[PBE+U] NbVO5 (Cm), applied [010]–[100] shear of +4.5%: conduction-band effective mass = 1.47 mₑ
[PBE] ordered ZnS0.5Se0.5 (Cm): conduction-band effective mass = 0.14 mₑ
[RPBE] YGaO3 (R-3), R-3 order with 43% unlike pairs: conduction-band effective mass = 0.32 mₑ
[optB88-vdW] YScGaN3 (Imm2): conduction-band effective mass = 0.38 mₑ
[PW91] BeLa2As2Te (P-6m2): conduction-band effective mass = 0.71 mₑ
[revPBE+U] rutile-type VF2, biaxial ε∥ = +1%, (001) plane: conduction-band effective mass = 0.54 mₑ
[r2SCAN+D3(BJ)] ordered Hf0.5Zr0.25Ti0.25O2 (C222), ε_biax = +3.6% in the (001) plane, all other strains zero (remark: doubtful): conduction-band effective mass = 1.13 mₑ
[mBJ] wurtzite CdS (P63mc): conduction-band effective mass = 0.25 mₑ [experiment: electron mass 0.21 m_e (average weighted mass)]
[rev-vdW-DF2] SnZnSSe (P-6m2) (remark: doubtful): conduction-band effective mass = 0.74 mₑ
[PBE] ordered SnGe0.5Si1.5N4 (C2), ε_biax = +1.6% in the (001) plane, all other strains zero: conduction-band effective mass = 0.25 mₑ
[rSCAN] LiInO2 (I41/amd): conduction-band effective mass = 0.31 mₑ
[PBE] MgCdSn2O6 (Cm), -2% uniaxial strain along [100]: conduction-band effective mass = 0.23 mₑ
[mBJ] Tl2CO3 (C2/m), biaxial ε∥ = +3%, (010) plane: conduction-band effective mass = 0.79 mₑ
[vdW-DF2] Sr2ZrTiO6 (Pmna) (remark: doubtful): conduction-band effective mass = 0.87 mₑ
[RPBE] alpha-GaPO4 (P3121), +2% biaxial strain in the (0001) plane: conduction-band effective mass = 0.54 mₑ
[r2SCAN] ordered In0.5Ga0.5P0.75As0.25 (R3m), ε_[0001] = +1.5%, uniaxial: conduction-band effective mass = 0.07 mₑ
[LDA] WMoSTe3 (P3m1), -2.4% biaxial strain in the (0001) plane: conduction-band effective mass = 0.48 mₑ
[r2SCAN+D3(BJ)] ordered MoS0.25Se0.25Te1.5 (Pm), ε_[010] = +0.5%, uniaxial: conduction-band effective mass = 0.79 mₑ
[r2SCAN+rVV10] ordered InSe0.5S0.5 (P3m1), P = 4.5 GPa: conduction-band effective mass = 0.13 mₑ
[LDA] SnBr4 (P21/c): conduction-band effective mass = 0.52 mₑ
[PBEsol] trirutile-type MgTa2O6 (remark: doubtful: the k-points may have missed a band edge, or a crossing of bands): conduction-band effective mass = 1.66 mₑ
[r2SCAN] Cd4SSe2Te (Pm), +2% biaxial strain in the (001) plane, other dimensions held: conduction-band effective mass = 0.10 mₑ
[GFN1-xTB (tight binding)] ordered Ge0.5Si2.5N4 (I-4), biaxial ε∥ = +3%, (110) plane: conduction-band effective mass = 0.81 mₑ
[optB86b-vdW] ScSi2TaO8 (I-4m2), under uniaxial strain of +2% in the [001] direction, other dimensions fixed: conduction-band effective mass = 1.76 mₑ
[PBE+D3(BJ)] W2Se3Te (Imm2), -3.6% biaxial strain in the (010) plane, other dimensions held (remark: doubtful): conduction-band effective mass = 0.36 mₑ
[PBE] Sc2InN3 (Immm), ε_[100] = -1.2%, uniaxial: conduction-band effective mass = 0.42 mₑ
[PBEsol] GeSb2Te4, two-dimensional crystal: conduction-band effective mass = 0.09 mₑ
[PBE] AgBiCl4, two-dimensional crystal, +2% uniaxial strain along the shortest lattice vector (remark: doubtful): conduction-band effective mass = 0.65 mₑ
[PBEsol] MgSiAs2 (Pna21): conduction-band effective mass = 0.37 mₑ
[revPBE] Li2TaNbO6 (R-3), +1% uniaxial strain along [11-20], other dimensions held (remark: doubtful): conduction-band effective mass = 0.61 mₑ
[PBE] BiNbO4 (P-4m2): conduction-band effective mass = 0.69 mₑ
[GLLB-SC] PbGeO2 (Cm), P = 2 GPa: conduction-band effective mass = 0.42 mₑ